Within r2SCAN+rVV10//rev-vdW-DF2, AlH3(N(CH3)3) adsorbed on Al-terminated RuAl(100) precovered with 5.6 Cl per nm² (1.07 nm² cell) (remark: the same calculation in rev-vdW-DF2 missed its lab check on clean surfaces; the search may have missed a lower arrangement of the layer) is found to have an adsorption energy (negative if bound) of -3.54 eV and a change in adsorption energy from the clean surface (positive if weaker) of -1.20 eV. Si3H8 on Co/Si-terminated CoSi(100) in the presence of preadsorbed CO (3.4 × 10¹⁴ cm⁻²) (1.17 nm² surface supercell) was studied in optB88-vdW//rev-vdW-DF2 (remark: the same calculation in rev-vdW-DF2 missed its lab check on clean surfaces; it may split as it lands), where its adsorption energy (negative if bound) equals -2.26 eV. SiH3(NMe2) adsorbed on Ge(111), with one H on each top Ge atom (undissociated, 0.80 molecules/nm²) was studied in HSE06-D3//r2SCAN+rVV10 (remark: not checked against measurements), where its adsorption energy (negative if bound) equals -0.42 eV. AlCl3 adsorbed on Al/Ni-terminated NiAl(110) precovered with 2.4 dmap per nm² (1.64 nm² cell, dmap: 1-dimethylamino-2-propoxide) was studied in rev-vdW-DF2 (remark: this method missed its lab check on clean surfaces; the layer has a lower arrangement that the search missed), where its adsorption energy (negative if bound) equals -2.10 eV. Within vdW-DF2, SiHMe3 adsorbed on bare θ-TaN(0001), ending in Ta (undissociated, 1.12 molecules/nm²) (remark: the same calculation in r2SCAN+rVV10 missed its lab check; the surface is metastable, as it has a lower form; at best metastable, as a reacted form is lower in r2SCAN+rVV10) is found to have an adsorption energy (negative if bound) of -0.65 eV. Within rev-vdW-DF2, H2 adsorbed on Ru/Si-terminated CsCl-type RuSi(110) precovered with 8.2 Cl per nm² (0.97 nm² surface supercell) (remark: this method missed its lab check on clean surfaces; the layer rearranges into a higher form than its reference, and a lower one may exist; the layer has a lower arrangement that the search missed; the search may have missed a lower arrangement of the layer) is found to have an adsorption energy (negative if bound) of -0.23 eV and a change in adsorption energy from the clean surface (positive if weaker) of 0.12 eV. Within rev-vdW-DF2//r2SCAN+rVV10, octafluorocyclobutane adsorbed on Si(111), with one CH3 on each top Si atom (coverage 0.87 per nm², intact) (remark: not checked against measurements) is found to have an adsorption energy (negative if bound) of -0.23 eV. Within RPBE//rev-vdW-DF2, atomic I adsorbed on Ru(0001) precovered with 2.5 acac per nm² (1.59 nm² cell, acac: acetylacetonate) (remark: the same calculation in rev-vdW-DF2 missed its lab check on clean surfaces) is found to have an adsorption energy (negative if bound) of -2.81 eV. Within optB88-vdW//rev-vdW-DF2, atomic I coadsorbed with a pre-existing Ni adlayer (15.6 atoms nm⁻²) on Si-terminated NiSi2(111) (1.15 nm² surface supercell) (remark: the same calculation in rev-vdW-DF2 missed its lab check on clean surfaces) is found to have an adsorption energy (negative if bound) of -2.85 eV and a change in adsorption energy from the clean surface (positive if weaker) of -0.32 eV. Within r2SCAN+rVV10//rev-vdW-DF2, Ir(EtCp)(chd) adsorbed on Ir(211) precovered with 7.7 NH per nm² (1.82 nm² cell, chd: 1,3-cyclohexadiene) (remark: the same calculation in rev-vdW-DF2 missed its lab check on clean surfaces; an adsorbate's ring lies on the surface, and has nearly left its metal) is found to have an adsorption energy (negative if bound) of -2.68 eV. Within RPBE//rev-vdW-DF2, H2O adsorbed on Rh(211) precovered with 5.6 Cl per nm² (1.07 nm² cell) (remark: the same calculation in rev-vdW-DF2 missed its lab check on clean surfaces) is found to have an adsorption energy (negative if bound) of -0.20 eV and a change in adsorption energy from the clean surface (positive if weaker) of 0.03 eV. Within ωB97M-V//r2SCAN+rVV10, GeH4 adsorbed on bare rutile-phase TiO2(110) (undissociated, 0.87 molecules/nm²) (remark: not checked against measurements; depends on the slab's thickness; at best metastable, as a reacted form is lower in r2SCAN+rVV10) is found to have an adsorption energy (negative if bound) of -0.51 eV.